DFT results

PtAl$_2$ [Fm$\bar{3}$m], free-standing 0.56 nm diameter [110] nanowire, 6 atoms/cell, cell formula Al$_4$Pt$_2$, 300 K, I ∥ wire axis by PBEsol on rescaled r2SCAN geometries (remark: not checked against measurements; partly reconstructed from the ideal cut; very sensitive to the Fermi level) => ballistic conductance G with a rigid -0.2 eV shift of the Fermi level 1.56 G₀, ballistic conductance G with a rigid -0.1 eV shift of the Fermi level 1.60 G₀, ballistic conductance G with a rigid +0.1 eV shift of the Fermi level 3.49 G₀, ballistic conductance G with a rigid +0.2 eV shift of the Fermi level 2.74 G₀
Au [Fm$\bar{3}$m], boron interstitial, B$_2$H$_6$ and H$_2$ partial pressures of 1 bar each, compound formation neglected by PBEsol on rescaled r2SCAN geometries (remark: the same calculation in r2SCAN missed its lab check on heats of solution) => log10 of the boron solubility (atoms per host atom) at 100 °C -14.1, log10 of the boron solubility (atoms per host atom) at 400 °C -5.5